cleavage of Si2Cl6* to 2 SiCl3* on Si-terminated C54-TiSi2(111) at 8.8 CH3 nm⁻² precoverage (A = 1.36 nm²) was studied in harmonic transition-state theory on r2SCAN+rVV10//rev-vdW-DF2 (remark: the same calculation in rev-vdW-DF2 missed its lab check on clean surfaces' barriers; the surface itself rearranges; the layer rearranges into a higher form than its reference, and a lower one may exist; may include a further rebuilding of the surface; only an estimate, as no saddle converged; may be too fast, as any rise to the separated fragments isn't counted), where its log10 of the forward rate constant in s⁻¹ at 200 °C equals -38.1, its log10 of the forward rate constant in s⁻¹ at 300 °C equals -29.4, its log10 of the forward rate constant in s⁻¹ at 400 °C equals -23.3 and its log10 of the reactive sticking coefficient at 300 °C, neglecting site blocking by the layer equals -42.8.

Within r2SCAN molecular dynamics, the recoil ejection of Si from the surface of initially bare β-Si3N4(10-10), then modified (2 N replaced by 3 O: 3.0 per nm²) (kick along the outward normal to the Si atom, which has 1 Si-N and 3 Si-O bonds to the surface and lies 1.04 Å below the highest atom, 1.32 nm² cell at 0 K, one trajectory after a recoil of 22.08 eV) is found to have an atomic-sphere-projected spin magnetic moment of the silicon at 4.48 fs into the trajectory of 0.00 μB, an atomic-sphere-projected spin magnetic moment of the silicon at 9.55 fs into the trajectory of 0.26 μB, an atomic-sphere-projected spin magnetic moment of the silicon at 14.19 fs into the trajectory of 0.15 μB, an atomic-sphere-projected spin magnetic moment of the silicon at 20.14 fs into the trajectory of 0.00 μB, an atomic-sphere-projected spin magnetic moment of the silicon at 26.73 fs into the trajectory of 0.01 μB and an atomic-sphere-projected spin magnetic moment of the silicon at 33.18 fs into the trajectory of 0.11 μB.